Simulation summary

- K2NiF4-type SrLaCoO<sub>4</sub> (#107), at T = 600 K: r²SCAN+U 50% quantile of the κ<sub>L</sub>-weighted phonon frequency distribution 69 cm-1, 90% quantile of the κ<sub>L</sub>-weighted phonon frequency distribution 282 cm-1
- Ti<sub>2</sub>CN (#123), at T = 600 K: r²SCAN 50% quantile of the κ<sub>L</sub>-weighted phonon frequency distribution 171 cm-1, 90% quantile of the κ<sub>L</sub>-weighted phonon frequency distribution 358 cm-1